Computed values

At the rev-vdW-DF2 level, Si-terminated Mo3Si(110) with one Mo atom 0.6 Å below the surface replaced by Ti shows a perpendicular height of titanium measured from the outermost atoms of the clean surface of -0.49 angstrom, an off-centre displacement of the titanium atom of 0.08 angstrom, a nearest Ti–Mo separation of 2.56 angstrom, a nearest Ti–Si separation of 2.63 angstrom, a Bader charge on Ti of 1.17 e and a maximal displacement magnitude among host atoms of 0.04 angstrom.

At the r2SCAN level, F in an interstitial position in rutile TiO2 (remark: the guest may have taken a host atom's site) shows a Bader charge on F for defect charge state q = +1 of -0.77 e.

According to PBEsol, a 5-atom Pd cluster on bare tetragonal W2N(001), of the β-Mo2N type (lowest form found, unreacted with the surface) (remark: the same calculation in r2SCAN+rVV10 missed its lab check; the surface is metastable, as it has a lower form) has a per-atom dissociation energy of the supported cluster into isolated adatoms of -0.02 eV, a single-atom removal energy, referenced to an isolated adatom on the surface of 0.41 eV, an energy per atom relative to the bulk metal of -0.38 eV and a per-atom atomisation energy of the adsorbed cluster into gas-phase atoms, leaving the clean slab of 4.82 eV.

According to HSE06 (partly with r²SCAN force constants) + T-matrix and Boltzmann transport, La incorporated on the Zn sublattice in GaInZnO4 [#160] (ordered model, q = +1, n_def = 1×10²⁰ cm⁻³, T = 300 K, BTE-RTA without phonon-carrier scattering) (remark: the same calculation in r2SCAN missed its lab check on dopants that give free carriers; the defect's scattering is probably a little low; the real, disordered material conducts heat much less well) has a phonon frequency at 50% cumulative lattice thermal conductivity of 1.3 THz and a phonon mean-free-path threshold below which 50% of heat conduction occurs of 82 nm.

At the binary-encounter-Bethe (BEB) theory on Hartree-Fock orbitals with an ωB97M-V threshold level, gaseous Co(allyl)(CO)2 (name: (allyl)dicarbonylcobalt) (remark: not checked against measurements; its ionization threshold is unsure; Hartree-Fock's electronic state may differ from DFT's) shows a maximum total electron ionization cross section σ_max of 15.7 Å² and an energy of the electron-impact ionisation cross-section maximum of 89 eV.

According to PBEsol, interstitial O at the 1/2⟨111⟩ edge dislocation in Mo [Im-3m] (Burgers vector 1/2⟨111⟩, line along ⟨112⟩, glide plane (110), one defect per 7.7 Å of line) has an O nearest-neighbour distance at the dislocation core of 2.05 angstrom, a Löwdin atomic charge of O at the dislocation core of -0.60 e, a core-centre distance of the minimum-energy site of 1.8 angstrom and a Voronoi excess volume of its most favourable core site before segregation of 6.5 %.

At the PBE0-D3(BJ)//ωB97X-D3(BJ) level, the gas-phase dissociation SbHMe → SbMe + H (remark: not checked against measurements) shows an energy required to break the bond at T = 0 K of 2.56 eV.

According to r²SCAN molecular dynamics, a knocked-on carbon atom in C [#227] (primary knock-on atom with 4 bonds to carbon, 0 K simulation cell of 184 atoms, launched roughly 3° off [-1-1-1] and 69° from head-on toward a bonded neighbor, launch line passing 0.2 Å from the carbon atom 4.6 Å ahead) has a max. KE of any other atom (E_PKA = 32.6 eV) of 1.0 eV and a max. KE of any other atom (E_PKA = 35.7 eV) of 3.0 eV.

According to LC-ωPBE-D3(BJ)/SMD//B3LYP-D4, Si-O bond breaking by aqueous NH4⁺ HF2⁻ etchant in the Si(OSiH3)2(CH3)-OSiH3 cluster model of low-k carbon-doped oxide (associative reaction path, 1 M etchant as a preformed complex, 3 added explicit waters) (remark: this method missed its lab check) has an activation free energy at 25 °C (largest rise from the reactants or any earlier minimum) of 68.3 kJ/mol and a common logarithm of the transition-state theory (TST) rate per bond per second with 1 molar pre-associated etchant at 25 °C of 0.8.

At the r²SCAN+rVV10 level, Pt(111)-supported Ag3 cluster (lowest total energy among the structures sampled, no cluster-surface reaction) (remark: this method missed its lab check; the program warned about an electronic state) shows a per-atom dissociation energy of the supported cluster into isolated adatoms of 0.09 eV, a single-atom removal energy, referenced to an isolated adatom on the surface of 0.22 eV, an energy per atom relative to the bulk metal of 0.02 eV and a per-atom atomisation energy of the adsorbed cluster into gas-phase atoms, leaving the clean slab of 3.15 eV.

At the RPBE//rev-vdW-DF2 level, Al(CH3)3 on the Al/Ni-terminated (110) surface of NiAl (remark: the same calculation in rev-vdW-DF2 missed its lab check) shows a binding energy to the surface (negative if bound) of 0.05 eV and a formation energy w.r.t. Al(s) + CH4(g) + H2(g) of 2.15 eV.

At the r2SCAN level, Ru on N's site in Ti2AlN [P63/mmc] (remark: not checked against measurements) shows an E_sol(Ru) vs. bulk Ru and N2 of 8.09 eV.

According to ωB97M-V//ωB97X-D3(BJ), the gas-phase reaction Ru(chd)(CO)2 + HOSiH2OSiH2OH → RuH(OSiH2OSiH2OH)(chd)(CO)2 (second reactant: a molecular model of a pair of neighbouring silanols; surface modeled: silica; chd: 1,3-cyclohexadiene) (remark: not checked against measurements; a proton relay through the neighboring OH wasn't searched, and can be far lower) has an enthalpy of activation at 298 K (singlet pathway, from separated reactants) of 61.4 kJ/mol.

At the r²SCAN-D4//ωB97X-D3(BJ) level, the Cl-loss channel forming CClI2⁻ in DEA to gaseous CCl2I2 (remark: not checked against measurements) shows a thermochemical reaction threshold ΔE(0 K) of 0.36 eV.

According to PBEsol + a Boltzmann size-effect model, B19 RhMo ((010) single crystal, transport along [100], fully diffuse surface scattering (p = 0)) (remark: not checked against measurements; its bulk resistivity comes from a calculation that missed its lab check; the lattice has imaginary phonons at 295 K in one or more functionals) has a thin-film resistivity at 295 K and 5 nm thickness of 16.3 μΩ·cm, a thin-film resistivity at 295 K and 10 nm thickness of 13.9 μΩ·cm and a thin-film resistivity at 295 K and 20 nm thickness of 12.6 μΩ·cm.

According to harmonic transition-state theory on optB88-vdW//rev-vdW-DF2, the elementary step CH3N(CH)NH2* + * → CH3NCH* + NH2* on Ni(111) (remark: the same calculation in rev-vdW-DF2 missed its lab check on barriers) has a base-10 logarithm of the forward reaction rate constant in s⁻¹ at 200 °C of 10.1, a base-10 logarithm of the forward reaction rate constant in s⁻¹ at 300 °C of 10.6, a base-10 logarithm of the forward reaction rate constant in s⁻¹ at 400 °C of 10.9 and a log10 of the reverse rate constant in s⁻¹ at 300 °C, per site at unit coverages of -2.5.

At the r²SCAN+rVV10 level, the reaction GaMe3 → C3H8Ga* + H* (by C-H scission, on the surface's metal atoms; GaMe3 = trimethylgallium) on clean TiN(100) (in-plane cell area 1.16 nm²) shows a dTS(C–H) of the bond cleaved in the reaction of 1.76 angstrom, a lower bound on the imaginary frequency of the transition state of 844 cm-1 and a zero-point energy of the transition state less that of the separated reactants of -0.11 eV.

According to dielectric-dependent range-separated hybrid r²SCAN, an adatom of F on free-standing puckered monolayer GeS (remark: one charge is never the lowest in HSE06 (negative U); such values missed their lab check) has an E(+1/0) - E_VBM of 1.76 eV, an E_CBM - E(+1/0) of 1.70 eV, a (+1/0) charge transition level relative to the vacuum level of -4.38 eV, an E(0/-1) - E_VBM of 1.43 eV, an E_CBM - E(0/-1) of 2.03 eV and a (0/-1) charge transition level relative to the vacuum level of -4.71 eV.

According to ωB97M-V//ωB97X-D3(BJ), the gas-phase ligand exchange Mo(CH2CHCH2)Cp(CO)2 + BH3 → MoHCp(CO)2 + BH2CH2CHCH2 (remark: not checked against measurements) has an enthalpy of the singlet transition state for step 1 of 2 relative to the separated reactants at 298 K of 40.5 kJ/mol.

At the r²SCAN + a Boltzmann size-effect model level, SnP [I4mm] ((111) top surface, current in that plane and perpendicular to [1-10], single crystal with fully diffuse surfaces) (remark: not checked against measurements; its bulk resistivity comes from a calculation that missed its lab check) shows a thin-film resistivity at 295 K and 5 nm thickness of 109 μΩ·cm, a thin-film resistivity at 295 K and 10 nm thickness of 79.0 μΩ·cm and a thin-film resistivity at 295 K and 20 nm thickness of 61.8 μΩ·cm.

According to r²SCAN+rVV10, adsorbed VCl4 on alpha-cristobalite SiO2(101), 4.9 single SiOH/nm² (molecularly adsorbed at 0.61 per nm²) has a deformation energy of the surface of 0.17 eV, an energy cost of distorting the adsorbate from its free geometry to its adsorbed geometry of 0.46 eV, an E_int between the deformed adsorbate and surface of -1.28 eV, a nonlocal vdW term of the adsorption energy of -0.29 eV, an adsorption-induced change in zero-point energy of 0.02 eV and an ω_max of the adsorbate (harmonic) of 474 cm-1.

At the DD-r²SCAN level, Co incorporated on the Hf sublattice in monoclinic HfO2 [#14] (net magnetization 3 μB (q = +2), 2 μB (q = +1), metastable geometry for q = +1) (remark: the same atoms are lower as another defect; the spin is unsure; a real capture probably passes through an excited state; the host also self-traps holes; such barriers missed their lab check, and real ones can be far lower) shows a classical thermal barrier for hole capture from the 1D configuration-coordinate model, starting charge state +1 of 0.01 eV and a Marcus barrier for hole capture in charge state +1 of 0.00 eV.

According to LAK on r²SCAN geometries, a Zn atom (neighbours O at 1.96, 1.99, 2.08 and 2.32 Å; nearest metal Ga at 2.78 Å; 1.64 Å from the defect) at an O vacancy (charge +1; the missing O was bonded to 2 Ga and 1 Zn; nearest metals Zn at 1.6 Å, Ga at 1.7 Å, Ga at 2.7 Å, Ga at 3.2 Å and Ga at 3.5 Å) in amorphous gallium zinc oxide with an atomic Ga:Zn ratio of 2:1 (remark: a learned potential made the glass; this form is never the stable one in HSE06) has a l = 0 component of the spin population in the atom's PAW augmentation sphere of 0.028 electrons, a p-projected spin density integrated over the atomic PAW sphere of 0.039 electrons and a d spin density integrated over the atom's PAW sphere of 0.013 electrons.

At the optB88-vdW//rev-vdW-DF2 level, the reaction cyclo[CCHCHCHCH]* → CHCHCHCHC* on Si-terminated C54-TiSi2(111) (remark: the same calculation in rev-vdW-DF2 missed its lab check; the surface itself rearranges) shows an activation energy from the adsorbed reactant of 1.45 eV.

At the RPBE on rescaled rev-vdW-DF2 geometries level, S_Cu in Cu(100) (site depth 5.4 Å) (remark: the same calculation in rev-vdW-DF2 missed its lab check on pure metals) shows a ΔE for host + H2S(g) → host with S replacing one Cu + H2(g) + Cu(s) of 1.06 eV.

According to one-shot HSE06 on r²SCAN+rVV10 orbitals and geometries, a vacuum-separated ZrO2 (011) slab containing 7 cation planes and constructed from the antipolar orthorhombic structure (space group Pbca) (indices in the a, b, c = 10.1, 5.3, 5.1 Å setting, adsorbate-free) (remark: not checked against measurements) has a surface energy σ (mean of both faces) of 1.6 J/m^2, a relative energy with the bulk monoclinic (P21/c) phase set to zero of 582.4 meV per cation and a polymorph energy of the bulk from which the slab was cut, measured from the monoclinic (P21/c) bulk of 54.5 meV per cation.

At the RPBE//rev-vdW-DF2 level, CH3C(O)CHC(CH2)O ligand transfer from adsorbed Co(CH3C(O)CHC(CH2)O)(acac) to the Co(0001) surface leaving adsorbed Co(acac) (acac: acetylacetonate) (remark: this method puts whole depositions too far uphill) shows a surface reaction energy ΔE, each adsorbate in its own cell of 0.26 eV.

At the transition-state theory on r²SCAN+rVV10 level, the reaction SiH2(g) + CH3* → CH2(SiH3)* (insertion in a surface bond) at a surface Si atom on 4H-polytype SiC(0001) otherwise covered by H (H on an adjacent Si, 0.98 nm² surface cell) (remark: not checked against measurements; a structure isn't fully relaxed) shows a log10 of the number of barrier crossings per second per free site from the gas at 1 Torr, 1100 °C of 1.0, a log10 of the number of barrier crossings per second per free site from the gas at 1 Torr, 1350 °C of 1.4 and a log10 of the number of barrier crossings per second per free site from the gas at 1 Torr, 1600 °C of 1.6.

According to HSE06 + Boltzmann transport with a constant mean free path, D019 SnMg3 (structure optimized with r2SCAN) (remark: the same calculation in r2SCAN missed its lab check; a component's sign depends on the scattering that is assumed) has an ordinary RH at 295 K (H ∥ a, low-field limit, negative if electron-like) of -2.52 ×10⁻¹⁰ m³/C, an ordinary Hall coefficient R0 in the low-field limit (T = 295 K, H ∥ c, negative for electrons) of -0.753 ×10⁻¹⁰ m³/C and an ordinary RH at 295 K (low-field limit, directional average, negative if electron-like) of -1.93 ×10⁻¹⁰ m³/C.

According to rev-vdW-DF2, Si-terminated IrSi(011) with adsorbed cyclo[CH(SiH)CHCHCHCH] (axes b < a < c) has a shortest interfacial Si–Ir bond, adsorbate Si to surface Ir of 2.36 angstrom, a shortest interfacial C–Si bond, adsorbate C to surface Si of 1.93 angstrom, a shortest interfacial C–Ir bond, adsorbate C to surface Ir of 2.48 angstrom, a Si–H bond length in the adsorbate of 1.51 angstrom, a Si–C bond length in the adsorbate of 1.93 angstrom and a longest C–C bond in the adsorbed species of 1.58 angstrom.

At the CCSD(T)//ωB97X-D3(BJ) level, dissociative electron capture by gaseous BHF2 to give BF2 + H⁻ (remark: not checked against measurements) shows a thermochemical reaction threshold ΔE(0 K) of 3.92 eV.

According to ωB97M-V/SMD//B3LYP-D4, the fourth transition state in the aqueous cleavage of the Si-N bond of Si(OSiH3)(NH2)2-NHSiH3 (a cluster model of silicon oxynitride) by H3PO4 (3 further explicit waters, etchant at 1 mol/L, associative path; at this point: H transfer) has a Wiberg bond order (WBO) of the silicon–nitrogen bond to the leaving group of 0.60, a q_IAO(central Si) of 1.74 e and an IAO atomic charge on the departing N atom of -1.09 e.